Crystal  Case  Theory  Remark  Result
TiN (100), bare  reaction MoCl5 → MoCl4* + Cl* at a full inhibitor layer of butanoic acid (bound by nPrCOOH → C4H7O2* + ½ H2; 5.6 per nm²), 1.78 nm² supercell  rev-vdW-DF2//r²SCAN+rVV10  not checked against measurements; an unconfirmed saddle  transition-state energy relative to the separated reactants 1.03 eV; change in transition-state energy on inhibition, inhibited minus uninhibited, most favourable site on each surface 5.86 eV
disordered RuO2/Ru(0001) with 3.8 OH nm⁻², a stand-in for ruthenium's native oxide  tris(acetylacetonato)ruthenium adsorbed, 1.57 nm² supercell  RPBE//r²SCAN+rVV10  not checked against measurements; its electronic state is in doubt; one patch of a glass that a learned potential made  adsorption energy of the intact molecule, negative when bound 0.84 eV
pristine Mo(110)  reaction MoCl5 → MoCl4* + Cl* at a full inhibitor layer of 1,3-diisopropylimidazol-2-ylidene (bound by IiPr → C9H15N2* + ½ H2; 2.0 per nm²), surface cell area 1.54 nm², p = 10 Pa  transition-state theory on r²SCAN+rVV10  not checked against measurements; each molecule is taken to wait as the bound ion; from a constrained structure, not a true saddle; the adsorbed precursor is ionized, so this holds only at about one per cell; the reference layer relaxed to a lower form; with estimated vibrations  base-10 logarithm of the Arrhenius A factor for reaction from the adsorbed precursor state in s⁻¹ at 400 °C 12.0; log k (base 10, k in s⁻¹) for the surface reaction from the adsorbed state at 400 °C 12.0; log10 of the site-normalized forward reaction rate in s⁻¹ at 400 °C, treating the reaction as irreversible 4.1
NiAl (110), bare  reaction MoO2Cl2 → MoOCl2* + O* at a full inhibitor layer of aniline (bound by aniline → C6H6N* + ½ H2; 4.3 per nm²), surface cell area 0.92 nm², p = 10 Pa  transition-state theory on optB88-vdW//r²SCAN+rVV10  not checked against measurements; from a constrained structure, not a true saddle; the inhibitors move aside, over an unknown barrier; the top may be a constrained point on the way into the layer; with estimated vibrations  lg(r_net / s⁻¹) per site, competing pathways excluded, T = 250 °C -10.2; lg(r_net / s⁻¹) per site, competing pathways excluded, T = 400 °C -8.0; lg(r_net / s⁻¹) per site, competing pathways excluded, T = 550 °C -7.2
pristine Cu(111)  reaction HfCp(OMe)3 → Hf(C5H5)(OMe)2* + OMe* (HfCp(OMe)3 = (cyclopentadienyl)trimethoxohafnium) at a full inhibitor layer of acetylacetone (enol) (bound by Hacac → C5H7O2* + ½ H2; 2.7 per nm²), less one molecule per cell,, 1.48 nm² supercell  rev-vdW-DF2//r²SCAN+rVV10  not checked against measurements; the inhibitors move aside, over an unknown barrier  ΔE, separated reactants → adsorbed products 0.16 eV
pristine W(110)  reaction [C6H5FN]* + MoCl5 → Cl* + [C6H5FN]MoCl4* at a full inhibitor layer of FC6H4NH2 (bound by FC6H4NH2 → C6H5NF* + ½ H2; 2.7 per nm²), 1.48 nm² supercell  optB88-vdW//r²SCAN+rVV10  not checked against measurements; from a constrained structure, not a true saddle  transition-state energy relative to the separated reactants -0.58 eV
bare Co(0001)  reaction Hf(MeCp)2Me2 → C14H19Hf* + H* (by C-H scission; Hf(MeCp)2Me2 = dimethylbis(methylcyclopentadienyl)hafnium), 1.47 nm² cell  optB88-vdW//r²SCAN+rVV10  not checked against measurements  reaction energy from the separated reactants to the adsorbed products, with the surface annealed -1.30 eV
pristine Pt(111)  MoO2Cl2 adsorbed on a full inhibitor layer of acetic acid (bound by AcOH → C2H3O2* + ½ H2; 7.2 per nm²), surface cell area 1.67 nm², p = 10 Pa  transition-state theory on r²SCAN+rVV10  not checked against measurements; with estimated vibrations  log10 of the equilibrium site occupancy (fraction of sites) by the intact molecule at 400 °C, neglecting reactions -8.8